rSCAN gives tetragonal Al2AsSb (space group #122) (biaxial ε_∥ = +2.4%, (001) plane) a computed E_g^dir of 1.290 eV. hybrid DFT (HSE06) predicts that hexagonal Li2Ca2PAs (space group #187) has a computed E_g^dir of 2.304 eV and a m_h* (harmonic average over directions) of 0.263 m_e. DFT (PBEsol) gives Fr6H2BrCl3 (space group Cm) (+3% biaxial strain in the (100) plane, other dimensions held) a computed E_g^dir of 2.537 eV. hybrid DFT (HSE06) gives monoclinic Y2C3N6 (space group #12) a computed E_g^dir of 3.798 eV.